Calculated properties

Bi4As2S3 (P-3m1) by TM => conduction-band effective mass 0.11 m_e